HSE06+D3(BJ) predicts that a sheet of NbSn3S8 (P2/m) (1 layer) has a theoretical band gap E_g of 0.00 eV.
DFT (LDA) gives a thin film exposing the (110) face of GaGe₂Bi (about 8 Å thick, with Sb for the outermost Bi) an electronic DOS in a window of about ±0.2 eV centered on the Fermi energy of 0.225 states/eV per atom.